Calculated properties

1. β-InSe, (0001) in-plane biaxial strain of -3%: LDA mean atomic volume 26.9 A^3/atom